Computed values

c-silicon, substitutional S paired with substitutional C, charge +1, spin 1/2, about C3v symmetry, nucleus: Si with 4 Si at 2.35 to 2.37 Å, 3.37 Å from the atom with the most spin, mean of 3 alike by r²SCAN on HSE06 geometries (remark: sensitive to the k-mesh) => Voronoi spin population of the atom 0.044 electrons